crystal, symmetry, system, functional, remark, result
Sr6STeSe4, "C2/m, no. 12", -, PET-MAD-S 1.6 (machine-learned potential), -, bulk modulus 44 GPa
GaBP2, "P3m1, no. 156", -, hybrid DFT (HSE06), -, lowest optical phonon at the zone centre (negative if imaginary) 73.36 cm⁻¹
ordered Mg0.5Zn1.5OS, "Pmm2, no. 25", -, hybrid DFT (HSE06), -, highest zone-centre vibration of the computed cell 566.3 cm⁻¹
IrCsTe2, "R-3m, no. 166", uniaxially strained by +0.75% along [0001], DFT-PBEsol, -, lowest optical phonon at the zone centre (negative if imaginary) 50.79 cm⁻¹
Ni2CaSi, "R-3m, no. 166", -, DFT-PBEsol, -, elastic constant C13 32.74 GPa; elastic constant C33 121.5 GPa; elastic constant C44 19.79 GPa; Drude plasma energy (mean over directions) 5.833 eV; Drude plasma energy (in the basal plane) 6.925 eV; Drude plasma energy (along c) 2.483 eV
Ba2SnO4 (dibarium stannate), "Pbam, no. 55", keeping the Ba2PtO4 lattice, WC, -, calculated smallest direct gap 2.668 eV
Ba2AuP, R-3m, -, DFT (LDA), doubtful, hole mass (harmonic mean over directions) 0.860 m_e
K2CoF2Br2, C2/m, +2% biaxial strain in the (001) plane, r²SCAN+rVV10, doubtful: the cell isn't fully relaxed, "largest spin moment on one atom 2.558 μB; energy relative to the unstrained cell 3.199 meV/atom; mean in-plane stress, positive in tension 0.813 GPa"
MgCa2S3, "P-3m1, no. 164", -, DFT-PBEsol, -, elastic constant C13 41.00 GPa; elastic constant C33 118.7 GPa; elastic constant C44 47.82 GPa; Poisson's ratio (Hill average) 0.236; longitudinal speed of sound in a polycrystal 6.763 km/s; transverse speed of sound in a polycrystal 3.975 km/s
AlBAs2, "P-4m2, no. 115", -, DFT (r2SCAN), -, volume 18.1 Å³/atom
InRhMn2, "F-43m, no. 216", -, hybrid DFT (HSE06), not the ground state, density of states within about 0.2 eV of the Fermi level 0.307 states/eV per atom; spin polarisation near the Fermi level 9.25 %; shear modulus (Hill average) 36.70 GPa; Young's modulus (Hill average) 99.65 GPa; elastic constant C11 126.3 GPa; elastic constant C12 111.7 GPa
IrFe3, "Pm-3n, no. 223", -, SevenNet-0 (machine-learned potential), -, formation energy -0.09 eV/atom
Hg2CdS2Se, "Cmc2_1, no. 36", -, EV93, -, mean electron effective mass 0.06 m_e
Ca6GeO8, Fm-3m, -, PET-OMat-S+D3(BJ) (machine-learned potential), -, lowest optical phonon at the zone centre (negative if imaginary) 131.9 cm⁻¹; mean lattice thermal conductivity at 300 K 9.045 W/(m K); mean lattice thermal conductivity at 300 K with a single isotope of each element 9.137 W/(m K)
ordered Cd0.5Zn0.5Se, "R3m, no. 160", "(0001) biaxial strain, ε = -2%", hybrid DFT (HSE06), -, volume 25.3 Å³/atom
Y3LaSb2Se2, "Pm, no. 6", "(100) biaxial strain, ε = -1%", DFT (r2SCAN), -, volume 27.8 Å³/atom